DFT results

1. monoclinic Ta₂O₄S (C2/m): SevenNet-0 (machine-learned potential) Voigt–Reuss–Hill shear modulus 38.60 GPa, modulus of elasticity (Hill average) 104.1 GPa, polycrystalline Poisson's ratio ν (Hill average) 0.348, longitudinal sound velocity vl (polycrystalline) 5.699 km/s, shear sound speed (polycrystalline) 2.751 km/s, Debye temperature (elastic) 332.1 K
2. NaCl-type LaN: PBE Voigt–Reuss–Hill shear modulus 66.89 GPa, modulus of elasticity (Hill average) 169.6 GPa, elastic stiffness constant C11 202.6 GPa, elastic stiffness constant C12 81.50 GPa, elastic stiffness constant C44 71.49 GPa, polycrystalline Poisson's ratio ν (Hill average) 0.268
3. HgZnSTe (R3m): Stillinger-Weber (force field) Voigt–Reuss–Hill shear modulus 23.78 GPa, modulus of elasticity (Hill average) 63.54 GPa, elastic stiffness constant C11 99.58 GPa, elastic stiffness constant C12 49.73 GPa, elastic stiffness constant C13 45.18 GPa, elastic stiffness constant C33 102.0 GPa
4. cubic Si₃C₅ (P4̄3m): LDA Voigt–Reuss–Hill shear modulus 235.8 GPa, modulus of elasticity (Hill average) 542.9 GPa, elastic stiffness constant C11 492.1 GPa, elastic stiffness constant C12 143.2 GPa, elastic stiffness constant C44 288.5 GPa
5. cubic ordered Na₀.₇₅Li₀.₂₅I (P4̄3m): PET-OMAD-S (machine-learned potential) Voigt–Reuss–Hill shear modulus 2.10 GPa, modulus of elasticity (Hill average) 5.91 GPa, elastic stiffness constant C11 12.89 GPa, elastic stiffness constant C12 9.96 GPa, elastic stiffness constant C44 2.67 GPa
6. InS (P63/mmc): PBE+D3(BJ) Voigt–Reuss–Hill shear modulus 16.73 GPa, modulus of elasticity (Hill average) 42.61 GPa, elastic stiffness constant C11 75.21 GPa, elastic stiffness constant C12 25.64 GPa, elastic stiffness constant C13 14.14 GPa
7. HfN (P63mc): PET-OMAD-S (machine-learned potential) Voigt–Reuss–Hill shear modulus 71.06 GPa, modulus of elasticity (Hill average) 190.1 GPa, energy difference ΔE with respect to the P63/mmc phase 377.9 meV per atom, polycrystalline Poisson's ratio ν (Hill average) 0.338, longitudinal sound velocity vl (polycrystalline) 5.105 km/s, shear sound speed (polycrystalline) 2.526 km/s [measured: HfN (cubic, Fm-3m): shear modulus = 202 GPa, Poisson's ratio = 0.25; HfN (rock salt, Fm-3m): Young's modulus = 498 GPa (orientation average from single-crystal elastic constants)]
8. trigonal MnSnNSb (P3m1): MACE-MPA-0 (machine-learned potential) Voigt–Reuss–Hill shear modulus 8.12 GPa, modulus of elasticity (Hill average) 23.06 GPa, elastic stiffness constant C11 65.36 GPa, elastic stiffness constant C12 41.88 GPa, elastic stiffness constant C13 37.66 GPa, elastic stiffness constant C33 62.30 GPa